We ran GFN1-xTB (tight binding) on GeSi2 (Imma) (at 3 GPa) (remark: doubtful: the gap is so narrow that the bands may be inverted) and found that its harmonic mean of the directional hole effective masses is 0.215 m0.